First-principles data

* ScGaAl2N4 (Cmmm), Ge substituting for Ga, 1 in 4: mBEEF (remark: doubtful: it includes the strain energy of another functional's geometry) energy of substitution 2.5 eV
* Al2Ti2GeO9 (C2/m), S on the O site (site 3 of 7), 1 out of 18: MACE-MPA-0 (machine-learned potential) energy of substitution 2.5 eV
* Pd6NiAu2Sn6 (P3m1), In on the Sn site (site 4 of 6), 1 out of 18: PBEsol energy of substitution 0.0 eV
* rock salt calcium oxide (Fm-3m), Ge on the O site, 1 out of 27: HSE06 (remark: doubtful: it includes the strain energy of another functional's geometry) energy of substitution 10.8 eV
* YHOS (P21/m), Mg on the Y site, 1 out of 8: r2SCAN+D3(BJ) (remark: doubtful: it includes the strain energy of another functional's geometry) energy of substitution 4.7 eV
* Rh5Al (Cmmm), In on the Al site, 1 out of 6: HSE06 energy of substitution 1.5 eV
* δ-Al3Ni2 (P-3m1), Pt on the Al site (6-fold site), 1 out of 18: BEEF-vdW energy of substitution 1.2 eV
* Sr5InGe2 (Fmmm), Pb on the In site, 1 out of 4: HSE06 energy of substitution -0.9 eV